First-principles data

We ran HSE06 on a W dopant on a Ga site in GaAs (gallium monoarsenide) (charge 0, spin 1/2, about D2d symmetry, nucleus: As with 1 W at 2.45 Å and 3 Ga at 2.47 Å, 2.45 Å from the atom with the most spin, mean of 4 alike) (remark: the ground state is unsure) and found that its eQV_zz/h at the ⁷⁵As nucleus is -75.0 MHz, its η is 0.05, its N↑ − N↓ in the atom's Voronoi cell is 0.000 electrons, its spin-up minus spin-down s occupation in the atom's PAW sphere is -0.003 electrons, its integrated p spin density inside the atomic PAW sphere is -0.017 electrons and its d contribution to the site's PAW-sphere spin magnetisation is 0.005 electrons.